DFT results

rev-vdW-DF2 predicts that ordered Hf₀.₅Ti₀.₅Se₂ (C2/m, monoclinic) has a volume of 23.2 Å³/atom.

LDA (VWN) gives Bi₂RuAlO₆ (R3̄, rhombohedral) a density of states within about 0.2 eV of the Fermi level of 0.490 states/eV per atom, a spin polarisation near the Fermi level of -78.21 % and a largest spin moment on one atom of 0.651 μB.

DFT-PBEsol gives Fe₃PtNi₂ (Pmma, orthorhombic) a density of states within about 0.4 eV of the Fermi level of 0.809 states/eV per atom, a spin polarisation near the Fermi level of -29.55 % and a largest spin moment on one atom of 2.756 μB.

MS1 gives Fe2Rh3Ge (P-3m1) (on the lattice of Fe2Co3Ge) a density of states within about 0.4 eV of the Fermi level of 0.674 states/eV per atom, a spin polarisation near the Fermi level of -58.29 % and a largest spin moment on one atom of 3.047 μB.

N12 gives Sb₃Ga₃N₅As (P3m1, trigonal) (biaxial ε∥ = +1%, (0001) plane) a density of states within about 0.4 eV of the Fermi level of 0.239 states/eV per atom.

DFT-PBEsol gives calcium disulphide (Pna2₁, orthorhombic) a hole mass (harmonic mean over directions) of 0.652 m_e.

DFT-r2SCAN gives Sr₂AsCl (R3̄m, rhombohedral) an elastic constant C13 of 18.48 GPa, an elastic constant C33 of 40.62 GPa, an elastic constant C44 of 18.45 GPa, a Poisson's ratio (Hill average) of 0.242, a longitudinal speed of sound in a polycrystal of 3.871 km/s and a transverse speed of sound in a polycrystal of 2.257 km/s.

TM predicts that In₄Se₃S₂ (C2/m, monoclinic) has a density of states within about 0.2 eV of the Fermi level of 0.254 states/eV per atom.

DFT-PBEsol gives TiTa₂Mo (P4/mmm, tetragonal) a lowest optical phonon at the zone centre (negative if imaginary) of 80.46 cm⁻¹.

DFT-HSE06 gives Mg₂HgZnS₄ (I4̄2m, tetragonal) a volume of 22.7 Å³/atom.

HSE06+D3(BJ) gives C2HCl5 (Pnma) (+2.4% uniaxial strain along [001]) a calculated band gap of 6.09 eV.

DFT-r2SCAN predicts that NbPd₆Cu (Amm2, orthorhombic) (biaxially strained by +3% in the (010) plane, cell otherwise fixed) has a density of states within about 0.4 eV of the Fermi level of 0.721 states/eV per atom and a mean in-plane stress, positive in tension of 10.70 GPa.